Computed values

When K$_2$Ag(HF$_2$)I$_2$ (C222$_1$, No. 20) is calculated with perturbation theory for the dielectric response (r2SCAN), the electronic permittivity behind the polarons is 3.17.

When zircon scandium orthovanadate is calculated with r2SCAN meta-GGA, the electronic permittivity behind the polarons is 4.66, the static permittivity behind the polarons is 17.6 and the mean energy of the longitudinal polar phonons is 72 meV.